{"compound": "S in place of one Ir atom in the top plane of the stepped Ir(211) surface", "system": "S relaxes off the site", "method": "BEEF-vdW on rescaled rev-vdW-DF2 geometries", "remark": "the same calculation in rev-vdW-DF2 missed its lab check on pure metals", "formation energy of substitutional S on the Ir site relative to H2S(g) − H2(g) and Ir(s) [eV]": -1.54, "E_seg (vs. equivalent site 4.6 Å deep, negative when this site is preferred) [eV]": -4.10}
{"compound": "Mn substituting for one Cu atom at a depth of 2.1 Å in Cu(111)", "method": "r2SCAN+rVV10 on rescaled rev-vdW-DF2 geometries", "remark": "the same calculation in rev-vdW-DF2 missed its lab check on pure metals", "substitutional formation energy referenced to a free Mn atom and solid Cu [eV]": -3.35, "E_seg (vs. equivalent site 4.1 Å deep, negative when this site is preferred) [eV]": 0.01}
{"compound": "C_Al in RhAl(110) (Al/Rh-terminated, site depth 2.2 Å)", "system": "optimized geometry has C off its nominal site", "method": "r2SCAN+rVV10 on rescaled rev-vdW-DF2 geometries", "remark": "the same calculation in rev-vdW-DF2 missed its lab check on pure metals; run without spin, though it may be magnetic", "ΔE_f(C_Al) vs. CH4(g) − 2 H2(g) and solid Al [eV]": 5.84, "E_seg (vs. equivalent site 4.3 Å deep, negative when this site is preferred) [eV]": -1.03}
{"compound": "substitutional Pt on the Ti site 4.2 Å below the Si-terminated C49-TiSi2(021) surface", "system": "axes a < c < b", "method": "rev-vdW-DF2", "remark": "this method missed its lab check on pure metals; the real surface would probably be partly covered by its own adatoms", "substitution energy of Pt for Ti relative to bulk Pt and bulk Ti [eV]": 2.55, "E_seg (vs. equivalent site 4.5 Å deep, negative when this site is preferred) [eV]": 0.14}
{"compound": "In_Ta in a-Ta2N", "system": "mean value over the sites sampled", "method": "PBEsol on r2SCAN geometries", "remark": "not checked against measurements; a learned potential made the glass", "energy of substitution with In and Ta chemical potentials taken from the bulk elements [eV]": 2.31}
{"compound": "Al_Ni in NiSi(111) (Ni/Si-terminated, site depth 1.7 Å)", "system": "cell edges b₀ < a₀ < c₀", "method": "RPBE on rescaled rev-vdW-DF2 geometries", "remark": "the same calculation in rev-vdW-DF2 missed its lab check on pure metals; metastable, as a structure with a displaced host atom lies lower", "substitution energy of Al for Ni relative to solid Al and ferromagnetic bulk Ni [eV]": 1.46, "E_seg (vs. equivalent site 4.0 Å deep, negative when this site is preferred) [eV]": -0.34}
{"compound": "Al-doped Mo(111) (one substitutional Al in the topmost layer)", "method": "RPBE on rescaled rev-vdW-DF2 geometries", "remark": "the same calculation in rev-vdW-DF2 missed its lab check on pure metals", "substitution energy of Al for Mo relative to bulk Al and bulk Mo [eV]": -1.17, "E_seg (vs. equivalent site 5.2 Å deep, negative when this site is preferred) [eV]": -1.07}
{"compound": "Si-terminated TaSi2(10-12) slab with Mg substituted at one Si site 1.9 Å below the surface", "method": "r2SCAN+rVV10 on rescaled rev-vdW-DF2 geometries", "remark": "the same calculation in rev-vdW-DF2 missed its lab check on pure metals", "substitution energy of Mg for Si relative to bulk Mg and bulk Si [eV]": 2.08, "E_seg (vs. equivalent site 4.2 Å deep, negative when this site is preferred) [eV]": 0.48}
{"compound": "Ta in place of one Nb atom 1.2 Å below the Si-terminated NbSi2(10-12) surface", "method": "rev-vdW-DF2", "remark": "this method missed its lab check on pure metals", "substitution energy of Ta for Nb relative to bulk Ta and bulk Nb [eV]": 0.25, "E_seg (vs. equivalent site 4.1 Å deep, negative when this site is preferred) [eV]": 0.03}
{"compound": "N substituting for one W atom at a depth of 4.6 Å in W(100)", "system": "optimized geometry has N off its nominal site", "method": "r2SCAN+rVV10 on rescaled rev-vdW-DF2 geometries", "remark": "the same calculation in rev-vdW-DF2 missed its lab check on pure metals", "substitutional impurity formation energy (μ_N set by gaseous NH3 minus 3/2 H2, μ_W by bulk solid W) [eV]": 3.29}
{"compound": "Ti-doped Pd(100) (one substitutional Ti in the topmost layer)", "method": "RPBE on rescaled rev-vdW-DF2 geometries", "remark": "the same calculation in rev-vdW-DF2 missed its lab check on pure metals", "substitution energy of Ti for Pd relative to bulk Ti and bulk Pd [eV]": -2.43, "E_seg (vs. equivalent site 3.9 Å deep, negative when this site is preferred) [eV]": 0.79}
{"compound": "W substituting for one Ti atom at a depth of 4.5 Å in Ti(0001)", "method": "rev-vdW-DF2", "remark": "this method missed its lab check on pure metals; magnetic, but relaxed without spin", "substitution energy of W for Ti relative to bulk W and bulk Ti [eV]": 0.64}
{"compound": "Sc-terminated ScSi(010) slab with Cl substituted at one Sc site 2.6 Å below the surface", "system": "axes c < a < b, Cl relaxes off the site", "method": "rev-vdW-DF2", "remark": "this method missed its lab check on pure metals; run without spin, though it may be magnetic; a whole plane shifted sideways, so it may depend on the slab's size", "ΔE for host + HCl(g) → host with Cl replacing one Sc + ½ H2(g) + Sc(s) [eV]": 3.56}
{"compound": "Mo substituting for one Rh atom at a depth of 4.3 Å in Rh(111)", "method": "BEEF-vdW on rescaled rev-vdW-DF2 geometries", "remark": "the same calculation in rev-vdW-DF2 missed its lab check on pure metals", "substitution energy of Mo for Rh relative to bulk Mo and bulk Rh [eV]": -0.97}
{"compound": "Mo/Si-terminated tetragonal MoSi2(110) with one Mo atom at 0.1 Å depth replaced by Pt", "method": "BEEF-vdW on rescaled rev-vdW-DF2 geometries", "remark": "the same calculation in rev-vdW-DF2 missed its lab check on pure metals", "substitution energy of Pt for Mo relative to bulk Pt and bulk Mo [eV]": -1.13, "E_seg (vs. equivalent site 4.6 Å deep, negative when this site is preferred) [eV]": -3.12}
{"compound": "W_Ti in a-Ti42Si8N50", "system": "mean value over the sites sampled", "method": "r2SCAN meta-GGA", "remark": "not checked against measurements; a learned potential made the glass", "energy of substitution with W and Ti chemical potentials taken from the bulk elements [eV]": 2.83}
{"compound": "Ag-doped Al(111) (one substitutional Ag in the topmost layer)", "method": "RPBE on rescaled rev-vdW-DF2 geometries", "remark": "the same calculation in rev-vdW-DF2 missed its lab check on pure metals", "substitution energy of Ag for Al relative to bulk Ag and bulk Al [eV]": -0.14, "E_seg (vs. equivalent site 4.7 Å deep, negative when this site is preferred) [eV]": -0.31}
{"compound": "Al-terminated Al3Ti(110) slab with In substituted at one Al site 4.0 Å below the surface", "method": "BEEF-vdW on rescaled rev-vdW-DF2 geometries", "remark": "the same calculation in rev-vdW-DF2 missed its lab check on pure metals; not fully relaxed", "substitutional impurity formation energy (μ_In set by gaseous InH3 minus 3/2 H2, μ_Al by bulk solid Al) [eV]": -0.96}
{"compound": "ferromagnetic Co(0001) slab with one Sb-for-Co substitution 4.0 Å below the surface", "method": "BEEF-vdW on rescaled rev-vdW-DF2 geometries", "remark": "the same calculation in rev-vdW-DF2 missed its lab check on pure metals", "substitutional formation energy E_f (μ_Sb from gaseous SbH3 minus 3/2 H2, μ_Co from ferromagnetic solid Co) [eV]": -0.56}
{"compound": "Rh_W in a-Ni55W45", "system": "mean value over the sites sampled", "method": "r2SCAN meta-GGA", "remark": "not checked against measurements; a learned potential made the glass; only 1 site gave a value", "energy of substitution with Rh and W chemical potentials taken from the bulk elements [eV]": -0.05}
{"compound": "N in place of one Zr atom 4.6 Å below the Si-terminated ZrSi2(021) surface", "system": "axes c < a < b, N relaxes off the site", "method": "rev-vdW-DF2", "remark": "this method missed its lab check on pure metals", "substitutional impurity formation energy (μ_N set by gaseous NH3 minus 3/2 H2, μ_Zr by bulk solid Zr) [eV]": 4.42}
{"compound": "Ag on Ti's site in amorphous Ti42Si8N50", "system": "mean over sites", "method": "r2SCAN meta-GGA", "remark": "not checked against measurements; a learned potential made the glass", "energy of substitution with Ag and Ti chemical potentials taken from the bulk elements [eV]": 3.70}
{"compound": "Ni_Si defect in the topmost plane of the Si-terminated (111) surface of CoSi2", "system": "optimized geometry has Ni off its nominal site", "method": "r2SCAN+rVV10 on rescaled rev-vdW-DF2 geometries", "remark": "the same calculation in rev-vdW-DF2 missed its lab check on pure metals; the thin clean slab is slightly more stable with its upper planes slid", "energy of substituting an atom from ferromagnetic solid nickel for silicon, with the removed atom going to solid silicon [eV]": 0.48, "E_seg (vs. equivalent site 6.1 Å deep, negative when this site is preferred) [eV]": -0.42}
{"compound": "RuAl(100) slab with one Zr atom substituted at the Ru site 1.3 Å below its Al-terminated surface", "method": "BEEF-vdW on rescaled rev-vdW-DF2 geometries", "remark": "the same calculation in rev-vdW-DF2 missed its lab check on pure metals", "substitution energy of Zr for Ru relative to bulk Zr and bulk Ru [eV]": 1.30, "E_seg (vs. equivalent site 4.3 Å deep, negative when this site is preferred) [eV]": 1.03}